Simulation summary

We ran BLYP+SOC on V2FeCo (P4/mmm, tetragonal) and found that its electronic density of states near the Fermi level (within about 0.2 eV) is 1.296 states/eV per atom, its maximum site-projected spin moment is 1.076 Bohr magnetons and its magnitude of the largest atomic orbital magnetic moment is 0.037 Bohr magnetons. We ran HSE06 on spinel CuCr2Te4 (moments aligned in the same direction) and found that its net magnetization is 0.80 μ_B/atom. As measured, CuCr2Te4 (normal spinel, Fd-3m) has a saturation moment per atom of 0.704 μB. We ran MS-PBEl on CrRu2Rh6 (C2/m, monoclinic) (+2.4% (001) biaxial strain) and found that its electronic density of states near the Fermi level (within about 0.2 eV) is 1.109 states/eV per atom. When Sb6GaP4As3 (R3m, rhombohedral) (with the lattice vectors of In6GaP4As3) is calculated with r2SCAN, the electronic density of states near the Fermi level (within about 0.4 eV) is 0.466 states/eV per atom.